Computed values

Within r²SCAN+D3(BJ)-ATM, a neutral Pt vacancy in Ca2PtAu (Fm-3m) (32-atom cell) is found to have a density of electronic states g(E) within roughly 0.4 eV on either side of the Fermi level of 0.460 states/eV per atom.
Within HSE06, Ti4GeN2O (Amm2) is found to have a density of electronic states g(E) within roughly 0.4 eV on either side of the Fermi level of 0.376 states/eV per atom.
A sulfur-for-nitrogen substitution (site 3 of 3) in Ti2HfCN2 (P-3m1) (1 of 16 replaced) was studied in HSE06, where its density of electronic states g(E) within roughly 0.4 eV on either side of the Fermi level equals 0.277 states/eV per atom.
SrMg6Sn2 (P4/mmm) was studied in r²SCAN+SOC, where its density of electronic states g(E) within roughly 0.4 eV on either side of the Fermi level equals 0.333 states/eV per atom.
Within HSE06, Ge substituting for Al in Au2Zn2Al (P2/c) (1 in 6) is found to have a density of electronic states g(E) within roughly 0.4 eV on either side of the Fermi level of 0.255 states/eV per atom.
Within TM, Al substituting for Ga (5-fold site) in LaZnGa3 (I4mm) (1 in 15) is found to have a density of electronic states g(E) within roughly 0.4 eV on either side of the Fermi level of 0.272 states/eV per atom.
Within BLYP, V2MoB6 (P6/mmm) is found to have a density of electronic states g(E) within roughly 0.4 eV on either side of the Fermi level of 0.434 states/eV per atom.
Within PBEsol, Eu2Rh2Al8SiGe3 (I4mm) is found to have a density of electronic states g(E) within roughly 0.4 eV on either side of the Fermi level of 0.635 states/eV per atom, a spin polarisation in the vicinity of the Fermi level of 63.47 %, a highest spin magnetic moment among all atomic sites of 6.518 μ_B and an alloy formation enthalpy from the P4/mmm parent compounds EuRhAl4Si2 and EuRhAl4Ge2 of 0.416 meV/atom.